DFT results

compound & symmetry & theory & lattice constant a [Å] & lattice constant c [Å] & density [g/cm³] & mean distance to the nearest neighbour [Å] & shortest distance from Ti to its first shell of neighbours [Å] & longest distance from Ti to its first shell of neighbours [Å] \\
\hline
TiCo2Al & P4/mmm, no. 123 & PBEsol & 2.931 & 5.609 & 6.641 & 2.500 & 2.498 & 2.931 \\